{"compound": "an O vacancy with 2 La in place of 2 Hf beside it near the interface of amorphous HfO2 on amorphous SiO2", "system": "2.7 Å into the amorphous HfO2 from interface 1", "method": "HISS", "remark": "one site in one model; includes a wider rearrangement of the stack; involves a charge at which the stack's own anions bond to each other; the same calculation in HSE06 missed its lab check", "(+2/0) charge transition level above the a-HfO₂ VBM [eV]": 1.77}
{"compound": "V_O with added H near the a-HfO₂/a-Al₂O₃ interface", "system": "0.1 Å into the amorphous Al2O3 from interface 1", "method": "r²SCAN", "remark": "one site in one model; a metastable level in HSE06; the glass itself may hold the carrier; the passivant doesn't stay bonded at the defect; its depth differs with its charge; the same calculation in HSE06 missed its lab check", "(+3/+2) charge transition level above the a-HfO₂ VBM [eV]": 4.01}